Computed values

CuAgIn2Sn2Se8 (Imm2) was studied in r2SCAN meta-GGA, where its energy of mixing from CuInSnSe4 and AgInSnSe4 in the Imma structure equals 6.739 meV/atom.